Computed values

compound; space group; system; theory; remark; result
second transition state in the aqueous cleavage of the Ge-O bond of GeF3-OSiH3 (a cluster model of SiGe's oxide) by H3PO4; -; "3 further explicit waters, etchant at 1 mol/L, associative path; at this point: Ge-O forms"; ωB97M-V/SMD//B3LYP-D4; -; "Wiberg bond index of the Ge–O bond to the leaving group 0.69; IAO atomic charge at the Ge centre 1.87 e; net atomic charge of the leaving O from IAO population analysis -0.96 e; WBI of the forming Ge–O bond 0.04"
Ir (single atom) / free-standing pristine 1L 1T-HfS₂; -; -; r2SCAN+rVV10; this method missed its lab check; "E_bind at the most favourable binding site, free-atom reference, positive when bound 4.86 eV; lowest-energy-site energy with respect to bulk iridium 2.73 eV"
amorphous HfO₂ film surface with an areal OH density of 6.7/nm²; -; reaction O-H* + SiH3Me → O-SiH2Me* + H2 (SiH3Me = methylsilane), 1.19 nm² supercell; rev-vdW-DF2//r2SCAN+rVV10; "r2SCAN+rVV10 missed its lab check on barriers; one patch of a glass that a learned potential made; other bonds change too"; "surface reaction barrier starting from the adsorbed state 0.72 eV; saddle-point energy relative to the isolated reactants 0.23 eV"
non-crystalline Ga-Zn oxide of metal composition Ga:Zn = 1:1; -; "Ga atom (bonded to 4 O; 2.70 Å from the defect) at an O vacancy holding two H (charge 0; as two H on metals; the missing O was bonded to 2 Ga and 2 Zn; nearest metals Ga at 1.9 Å, Zn at 2.3 Å, Zn at 2.7 Å, Zn at 3.0 Å and Ga at 3.0 Å)"; r²SCAN; "not checked against measurements; a learned potential made the glass; with the core hole its sign may differ"; "initial-state ΔBE(Ga 1s) vs. the Ga mean in the defect-free film 0.25 eV; initial-state Ga 1s core-level binding energy shift relative to the same atom in the defect-free structure 0.12 eV"
zinc-blende AlAs; F-43m; interstitial Mo; r²SCAN; "the spin is unsure; a lower state may be missing"; "number of unpaired electrons (q = +2) 2; number of unpaired electrons (q = +1) 1; number of unpaired electrons (q = 0) 0.0; μ_Mo in the PAW sphere at defect charge state q = +2 1.42 μ_B; μ_Mo in the PAW sphere at defect charge state q = +1 0.71 μ_B"
ferroelectric LiTaO₃; R3c; interstitial P atom; DD-RSH-CAM; "a lower state may be missing; an unsure finite-size correction; this method missed its lab check"; "transition level ε(5+/3+) measured from the VBM 4.40 eV; transition level ε(5+/3+) measured down from the CBM 2.22 eV"
the gas-phase reaction MoOCl4 + Si(NH2)(OSiH3)3 → MoO(NHSi(OSiH3)3)Cl3 + HCl; -; "second reactant: a molecular model of an amino group on oxide; surface modeled: silicon oxynitride"; PW6B95-D3(BJ)//ωB97X-D3(BJ); "not checked against measurements; the new group bends back onto the metal, which a surface may not allow"; enthalpy change of the reaction at 298 K -28.2 kJ/mol
epitaxial Al film lattice-matched in plane to the bare ZrN(100) substrate; -; 3 atomic layers thick; r2SCAN+rVV10; -; "work function, φ 4.42 eV; minimum interatomic distance between the first monolayer and substrate N 1.97 angstrom; net Bader charge per atom of the first layer 0.29 e; magnitude of the topmost atomic layer's Hirshfeld magnetic moment per atom (spin only) 0.00 μ_B"
amorphous phase of In-Ga-Zn-O with 2:1:2 cation stoichiometry; -; "O atom (bonded to 3 In and 1 Zn; 2.96 Å from the defect) at an O vacancy holding one H (charge +1; as H on metal; the missing O was bonded to 2 In and 2 Zn; nearest metals In at 2.1 Å, In at 2.3 Å, Zn at 2.5 Å, Zn at 3.1 Å and In at 3.7 Å)"; r²SCAN; "not checked against measurements; a learned potential made the glass; without the cell's charged background, about 0.2 eV higher per unit of positive charge; with the core hole its sign may differ"; "initial-state ΔBE(O 1s) vs. the O mean in the defect-free film -0.41 eV; initial-state O 1s core-level binding energy shift relative to the same atom in the defect-free structure 0.00 eV"
InGaZnO₄; P2/m; Al-F pair (Al_Ga–Fᵢ), no cation disorder, lowest-energy defect geometry at each charge; HSE; not checked against measurements; "change in charged-state formation energy at EF = VBM, q = -1, hydrostatic ΔV/V = -1.5% 51 meV; change in charged-state formation energy at EF = VBM, q = -1, hydrostatic ΔV/V = +1.5% -60 meV; change in defect formation energy at -2% biaxial strain in the (001) plane for charge state -1, with the Fermi level at the VBM 356 meV; change in defect formation energy at +2% biaxial strain in the (001) plane for charge state -1, with the Fermi level at the VBM -436 meV; formation energy relative to the unstrained crystal at -1% strain under [100] uniaxial stress, charge -1, Fermi energy at the valence band edge 37 meV; formation energy relative to the unstrained crystal at +1% strain under [100] uniaxial stress, charge -1, Fermi energy at the valence band edge -36 meV"
Nb₃B₃C; Cmcm; r2SCAN cell and atomic positions, with b > a > c; PBEsol + Boltzmann transport with a constant mean free path; "the same calculation in r2SCAN missed its lab check; so anisotropic that a polycrystal's value can lie far from the mean"; "apparent carrier density 1/(e·abs(⟨RH⟩)) at 295 K 1.89 ×10²² cm⁻³; μ_Hall/ℓ (T = 295 K, MFP ℓ in nm) 1.99 cm²/Vs"
B-Ta₂O₅; -; Ru-on-Ta substitution; HSE; "less sure for a partly filled d or f shell; the host's gap is unsure"; "acceptor ionization energy (0/1−) 2.35 eV; transition level ε(0/1−) measured down from the CBM 2.41 eV; transition level ε(1−/2−) measured from the VBM 3.06 eV; transition level ε(1−/2−) measured down from the CBM 1.70 eV; transition level ε(2−/3−) measured from the VBM 3.89 eV; transition level ε(2−/3−) measured down from the CBM 0.87 eV"
gas-phase dissociative ionization e⁻ + PdCp(OH) → Pd(OH) + Cp⁺ + 2 e⁻; -; -; ωB97M-V//ωB97X-D3(BJ); "not checked against measurements; a ground state's spin is unsure"; thermodynamic threshold energy at 0 K 10.37 eV
clean Ru(0001); -; "reaction Hf(MeCp)2Me(OMe) → C14H19HfO* + H* (by C-H scission; Hf(MeCp)2Me(OMe) = methoxo(methyl)bis(methylcyclopentadienyl)hafnium) at a full inhibitor layer of (dimethylamino)trimethylsilane (bound by SiMe3(NMe2) → SiC5H14N* + ½ H2; 1.9 per nm²), less one molecule per cell,, in-plane cell area 1.57 nm², pressure of the gas 10 Pa"; transition-state theory on rev-vdW-DF2//r2SCAN+rVV10; "not checked against measurements; an unconfirmed saddle; other bonds change too; the inhibitors move aside, over an unknown barrier; with estimated vibrations"; "base-10 logarithm of the reverse rate coefficient in s⁻¹ at 250 °C 2.3; log10 of the reactive sticking probability at 250 °C 0.0"
cubic In₂O₃; -; F-F pair (F_O–Fᵢ), ground-state configuration in each charge state; HSEsol; not checked against measurements; "relaxation volume of the defect with charge 0 6.9 Å^3; minimum dE_f/dε over defect orientations for biaxial tensile strain in the (001) plane, charge state 0 -103 meV/%; (dE_f/dε_∥)_max over orientations, (001) biaxial strain, tension positive, q = 0 -63 meV/%; dE_f/dε for uniaxial stress ∥ [110] (ε > 0 in tension, q = 0, min. over orientations) -61 meV/%; strain derivative of the defect formation energy for uniaxial stress along [110] (tensile strain positive), charge state 0, maximum over defect orientations 4 meV/%"
methyl-terminated OSG (SiCOH) with Me/Si = 1.0 (Si₂₂C₂₂O₃₃H₆₆ cell); -; reaction Si-CH3 + HCl → Si-Cl + CH4 of one molecule with one Si-CH3 bond, molecule alongside one representative 1.84 Å linkage but not yet reacted, for attack on Si (linked to 3 O, 1 C) with C leaving (linked to 3 H, 1 Si, at 109°/112°/112° to the bond); r2SCAN+rVV10; the glass is a bond-switching model; "distance between the attacked Si and the leaving C 1.84 angstrom; distance of the molecule's chlorine atom from the attacked silicon atom 5.96 angstrom; separation between the incoming molecule's Cl and the transferred H 1.31 angstrom; distance of the transferred hydrogen atom from the leaving carbon atom 5.32 angstrom"
monoclinic ZrO₂; -; vacancy on O's site, 3-fold O site, q = +2, no phonon-carrier scattering, isotropic average; HSE06 (partly with r2SCAN force constants) + T-matrix and Boltzmann transport; "the same calculation in r2SCAN missed its lab check on dopants that give free carriers; the defect's scattering is probably a little low; the host's anharmonic force constants fit less well than usual; a lower structure may have been missed; this charge state may not be the stable one"; critical defect concentration for a 10% drop in κL at 300 K 6.4e+19 per cm³
TiN(111), with a full layer of O in the places of the next N, after adsorbing 12.9 Cl per nm²; -; removal of one surface atom as TiCl3(g), 0.93 nm² surface cell; rev-vdW-DF2//r2SCAN+rVV10; "not checked against measurements; a rebuilt layer, which a real surface needn't reach; an upper bound"; E_removal (easiest site found, any ligands from the surface) 2.95 eV
polar o-HfO₂ co-doped on the cation sublattice with Y (6.25%) and Ta (6.25%); -; (001) film, +2% epitaxial strain, one Hf₂₈Y₂Ta₂O₆₄ SQS supercell; r2SCAN+rVV10; -; "V per cation 34.27 Å^3; mean polar displacement of the anions from their fluorite sites 0.262 angstrom; (σxx + σyy)/2 with z along the plane normal, tensile positive 8.4 GPa"
polar orthorhombic (Pca21) Hf0.5Zr0.5O2 with W on 12.5% of the cation sites and compensating vacancies on 6.25% of the cation sites; -; stress-free, one quasi-random Zr14Hf12W4O64 cell, uniform polarization reversal through the tetragonal structure; r2SCAN+rVV10; "the polar phase is strongly distorted; the tetragonal structure is distorted"; "mean anion shift relative to the cation sublattice 0.428 angstrom; average dynamical charge per anion along the switching path -1.89 e"
beta-Si₃N₄; P6₃/m; Pd-on-Si substitution, total magnetic moment 2 μB for q = 0 and 3 μB for q = -1; HSE; "the spin is unsure; a lower electronic state was found; such barriers missed their lab check, and real ones can be far lower"; "ΔEb for hole capture, q = -1 (classical, from potential energy curves along the configuration coordinate) 0.40 eV; Marcus hole-capture barrier, q = -1 0.18 eV"
IrAl; Pm-3m; (100) surface, 17.9 Å slab, relaxed in the 1×1 cell, cut between atomic planes 1.50 Å apart, with Al outermost on one side and Ir on the other, on the side cut with Ir outermost, for the Al atom 1.24 Å below the outermost atom; r²SCAN; -; "out-of-plane displacement Δz from the bulk site (positive outward) 0.09 angstrom; lateral displacement relative to the bulk-terminated position 0.00 angstrom; net Bader charge 2.24 e; d_min(Al-Ir) 2.454 angstrom"
gas-phase reaction SiMe3(NHEt) → SiMe3 + NHEt; -; -; ωB97M-V//PBE0-D3(BJ); not checked against measurements; "ΔH_diss(298 K) of the bond 430.9 kJ/mol; Gibbs free energy of reaction at 298 K and 1 bar 379 kJ/mol; Gibbs free energy of reaction at 500 K and 1 bar 342 kJ/mol; Gibbs free energy of reaction at 700 K and 1 bar 305 kJ/mol"
cyclopentadienyl on NiSi(111) with mixed Ni–Si termination; -; surface cell area 1.54 nm²; RPBE//rev-vdW-DF2; not checked against measurements; "E_f per adsorbate at 0.6 nm⁻² (average, referenced to CH₄(g) and H₂(g)) 5.89 eV; E_f per adsorbate at 1.3 nm⁻² (average, referenced to CH₄(g) and H₂(g)) 5.98 eV; E_f per adsorbate at 1.9 nm⁻² (average, referenced to CH₄(g) and H₂(g)) 6.02 eV; E_f per adsorbate at 2.6 nm⁻² (average, referenced to CH₄(g) and H₂(g)) 6.06 eV"
clean Co(0001); -; reaction Ru(dmbd)(CO)3 → Ru(dmbd)(CO)2* + CO* (Ru(dmbd)(CO)3 = tricarbonyl(2,3-dimethylbutadiene)ruthenium), 0.84 nm² supercell; optB88-vdW//r2SCAN+rVV10; r2SCAN+rVV10 missed its lab check on barriers; "surface reaction barrier starting from the adsorbed state 0.01 eV; saddle-point energy relative to the isolated reactants -2.41 eV"
gas-phase elimination of an atomic bromine anion from BBr₃(CO)⁻ to leave BBr₂(CO); -; -; ωB97M-V//ωB97X-D3(BJ); not checked against measurements; ΔE_diss(0 K) 1.28 eV
amorphous SiO₂ film surface with an areal OH density of 4.1/nm²; -; "reaction WF6 → WF5* + F* at a full inhibitor layer of acetic acid (bound by AcOH + OH* → C2H3O2* + H2O; 3.4 per nm²), 1.45 nm² supercell"; HSE06-D3(BJ)//r2SCAN+rVV10; "not checked against measurements; one patch of a glass that a learned potential made; the slab has a lower form"; "saddle-point energy relative to the isolated reactants 0.79 eV; surface reaction barrier starting from the adsorbed state 1.24 eV; transition-state energy difference between the inhibited and uninhibited surfaces (inhibited − uninhibited, each at its best site) 0.35 eV"
nitrogen-on-oxygen substitutional defect in amorphous indium-gallium-zinc oxide (In:Ga:Zn molar ratio of 1:2:1); -; 3-site average, defect anion coordination 3 Ga + 1 Zn, EF = EC, chemical potentials from ½N₂ and ½O₂; HSE; "a learned potential made the glass; not checked against measurements, and a related check on crystals missed"; charged-state formation energy (q = -1) 3.57 eV
amorphous phase of In-Ga-Zn-O with 1:1:2 cation stoichiometry; -; "In atom (neighbours O at 2.03, 2.11, 2.18, 2.22 and 2.31 Å; nearest metal In at 3.00 Å; 2.0 Å from the defect) at an O vacancy (charge +2; the missing O was bonded to 2 In and 2 Zn; nearest metals In at 2.0 Å, Zn at 2.4 Å, In at 2.5 Å, Zn at 3.2 Å and Zn at 3.3 Å)"; r²SCAN; "not checked against measurements; a learned potential made the glass; includes a lasting rearrangement of the glass; without the cell's charged background, about 0.2 eV higher per unit of positive charge; with the core hole its sign may differ"; "initial-state ΔBE(In 1s) vs. the In mean in the defect-free film 0.49 eV; initial-state In 1s core-level binding energy shift relative to the same atom in the defect-free structure 0.57 eV"
Ir_4 on fully CH₃-terminated Si(111) (one CH₃ on each top Si atom); -; most stable configuration found, no reaction with the surface; rev-vdW-DF2; "the same calculation in r2SCAN+rVV10 missed its lab check; rests on an intact structure that is metastable against reacting with the surface"; fragmentation energy into adsorbed clusters of 2 and 2 atoms 4.87 eV
interstitial Sn in amorphous Al₂O₃; -; net charge +4, mean of per-cell minimum-energy sites; r²SCAN; a learned potential made the glass; "Bader partial charge of tin 2.54 e; total spin magnetic moment 0 μ_B"
bare cubic TaN(100), distorted; -; "S atom (in F2S; bonded to 2 F, and to Ta of the surface) of reacted SF6 (split into F2S (on Ta) and 4 × F (on Ta)), coverage 0.65 per nm²"; RPBE ΔSCF on r2SCAN+rVV10 geometries; "not checked against measurements; the thin slab distorts; the surface is metastable, as it has a lower form; the slab is probably too thin, so it may be 0.4 eV off; other products may be lower"; S 2p3/2 chemical shift from sulfur bonded to 6 F in the free SF₆ molecule, vacuum-referenced by adding the adsorbate-free surface's work function -11.07 eV